DFT results

When atomic F adsorbed on amorphous HfO2 with 6.7 F per nm² (coverage 0.84 per nm²) is calculated with HSE06-D3//r2SCAN+rVV10 (remark: not checked against measurements; one small patch, and a learned potential made the glass; the surface is metastable, as it has a lower form), the adsorption energy (negative if bound) is -2.55 eV and the adsorption energy per half F2 molecule consumed, free F2 as reference is -1.78 eV.
We ran r2SCAN+rVV10 on Si(nPr)Cl3 adsorbed on amorphous SiO2 with 2.1 OSiMe3 and 2.1 OH per nm² (coverage 0.69 per nm², intact) (remark: not checked against measurements; distant slab atoms move, so it may depend on the cell's size; one small patch, and a learned potential made the glass; the surface is metastable, as it has a lower form) and found that its adsorption energy (negative if bound) is -0.65 eV.
We ran rev-vdW-DF2//r2SCAN+rVV10 on TaCl5 on amorphous Al2O3 (7.2 F per nm²) (undissociated, 0.90 molecules/nm²) (remark: not checked against measurements; one small patch, and a learned potential made the glass; the surface is metastable, as it has a lower form; a bond of the surface opens) and found that its adsorption energy (negative if bound) is -1.28 eV.
We ran HSE06-D3//r2SCAN+rVV10 on C2H6 adsorbed on Si(100)-(2×1), with one F on each dimer atom (coverage 0.85 per nm², intact) (remark: not checked against measurements) and found that its adsorption energy (negative if bound) is -0.16 eV.
We ran r2SCAN+rVV10 on atomic H adsorbed on bare tetragonal SrTiO3(001), SrO-ended (adsorbate loading of 0.83 per nm²) (remark: not checked against measurements; a self-trapped state could be lower; the gap nearly closes, so it's sensitive to the cell and method; the real surface's reconstruction is left out; a bond of the surface opens) and found that its adsorption energy (negative if bound) is -2.15 eV and its adsorption energy per half H2 molecule consumed, free H2 as reference is 0.18 eV.
When CF2 adsorbed on bare Ti(0001) (coverage 0.84 per nm², intact) is calculated with r2SCAN+rVV10 (remark: this method missed its lab check; the slab's magnetism is unchecked; the slab's magnetism is probably much exaggerated; at best metastable, as a reacted form is lower in r2SCAN+rVV10), the adsorption energy (negative if bound) is -3.20 eV.
When atomic Cl adsorbed on Si-terminated CoSi2(111) precovered with 2.0 Co(Cp) per nm² (lateral cell area: 1.49 nm²) is calculated with RPBE//rev-vdW-DF2 (remark: the same calculation in rev-vdW-DF2 missed its lab check on clean surfaces), the adsorption energy E_ads (negative = bound) is -3.08 eV.
We ran rev-vdW-DF2 on MoCl5 on (110)-oriented tetragonal MoSi2 with a mixed Mo/Si terminating layer (remark: this method missed its lab check) and found that its adsorption energy E_ads (negative = bound) is -5.80 eV and its E_form (ref. Mo(s), HCl(g), H2(g)) is -6.47 eV.
When NO adsorbed on the bare (111) facet of Pt (undissociated, 0.94 molecules/nm²) is calculated with r2SCAN+rVV10 (remark: this method missed its lab check; the program warned about an electronic state), the adsorption energy (negative if bound) is -2.08 eV.
When c-CH2CH2CH2CH2CH2CH2/Rh(211) is calculated with rev-vdW-DF2 (remark: this method missed its lab check), the adsorption energy E_ads (negative = bound) is -0.79 eV and the E_f (vs. CH4(g), H2(g)) is 3.03 eV.
When AlCpCl2 adsorbed on Al-terminated Al3Ta(110) is calculated with optB88-vdW//rev-vdW-DF2 (remark: the same calculation in rev-vdW-DF2 missed its lab check), the adsorption energy E_ads (negative = bound) is -2.45 eV and the energy of formation from Al(s), CH4(g), HCl(g) and H2(g) is 0.97 eV.
We ran r2SCAN+rVV10 on MoCl5 adsorbed on a bare TiN(100) slab (undissociated, 0.86 molecules/nm²) (remark: this method missed its lab check) and found that its adsorption energy (negative if bound) is -6.57 eV.
When Si(OEt)4 adsorbed on amorphous Si3N4 with 4.3 NH2 and 4.3 NH per nm² (undissociated, 0.86 molecules/nm²) is calculated with HSE06-D3//r2SCAN+rVV10 (remark: not checked against measurements; one small patch, and a learned potential made the glass; the surface is metastable, as it has a lower form), the adsorption energy (negative if bound) is -1.05 eV.
We ran rev-vdW-DF2 on Ru(Me-amd)2(CO)2 adsorbed on Ru(10-11) (Me-amd: N,N'-dimethylacetamidinate) (remark: this method missed its lab check; some starts fell apart, so it may be short-lived) and found that its adsorption energy E_ads (negative = bound) is -5.37 eV and its ΔE_f (vs. Ru(s), CH4(g), NH3(g), H2O(g), H2(g)) is 7.77 eV.
When adsorbed WOI3 on W(110) is calculated with r2SCAN+rVV10//rev-vdW-DF2 (remark: the same calculation in rev-vdW-DF2 missed its lab check; some starts fell apart, so it may be short-lived), the adsorption energy E_ads (negative = bound) is -6.83 eV and the energy of formation from W(s), HI(g), H2O(g) and H2(g) is -7.26 eV.
When W(CO)6/hydroxylated anatase TiO2(001), terminal OH density 4.7 nm⁻² (undissociated, 0.78 molecules/nm²) is calculated with rev-vdW-DF2//r2SCAN+rVV10 (remark: not checked against measurements; the real surface's reconstruction is left out), the adsorption energy (negative if bound) is -0.44 eV.
We ran vdW-DF2 on NH2 adsorbed on the bare (111) facet of Pd (undissociated, 0.95 molecules/nm²) (remark: the same calculation in r2SCAN+rVV10 missed its lab check) and found that its adsorption energy (negative if bound) is -2.13 eV.
We ran r2SCAN+rVV10 on In(acac)3 adsorbed on amorphous InGaZnO4 with 6.9 OH per nm² (undissociated, 0.43 molecules/nm²) (remark: not checked against measurements; partly dissociated, with a bond stretched by over 18%; one small patch, and a learned potential made the glass; the surface is metastable, as it has a lower form; a bond of the surface opens) and found that its adsorption energy (negative if bound) is -2.04 eV.
We ran RPBE-D3//r2SCAN+rVV10 on pyrrole adsorbed on Si0.5Ge0.5(100)-(2×1), with one H on each dimer atom (undissociated, 0.82 molecules/nm²) (remark: not checked against measurements; one random arrangement of the alloy) and found that its adsorption energy (negative if bound) is -0.32 eV.
When HNMe2 adsorbed on hydroxylated β-Ga2O3(010), with 5.8 terminal OH and 5.8 bridging OH per nm² (undissociated, 0.73 molecules/nm²) is calculated with r2SCAN+rVV10 (remark: not checked against measurements), the adsorption energy (negative if bound) is -1.32 eV.
When MoF6* on C2H5-precovered Mo(110), 3.6 C2H5 nm⁻² (lateral cell area: 1.12 nm²) is calculated with optB88-vdW//rev-vdW-DF2 (remark: the same calculation in rev-vdW-DF2 missed its lab check on clean surfaces; the layer rearranges into a higher form than its reference, and a lower one may exist), the adsorption energy E_ads (negative = bound) is -3.36 eV.
We ran optB88-vdW//rev-vdW-DF2 on W((CH3)3CN)2(N(CH3)2)2 adsorbed on Si-terminated tetragonal WSi2(112) (remark: the same calculation in rev-vdW-DF2 missed its lab check) and found that its adsorption energy E_ads (negative = bound) is -2.91 eV and its energy of formation from W(s), CH4(g), NH3(g) and H2(g) is 6.77 eV.
We ran RPBE//rev-vdW-DF2 on AlH2(N(CH3)2) on RhAl(110) terminated by both Al and Rh (remark: the same calculation in rev-vdW-DF2 missed its lab check) and found that its adsorption energy E_ads (negative = bound) is -2.53 eV and its energy of formation from Al(s), CH4(g), NH3(g) and H2(g) is 0.23 eV.
When TiCl4 adsorbed on diamond(111), with one H on each top C atom (coverage 1.14 per nm², intact) is calculated with RPBE-D3//r2SCAN+rVV10 (remark: not checked against measurements; the gap nearly closes, so it's sensitive to the cell and method), the adsorption energy (negative if bound) is -0.45 eV.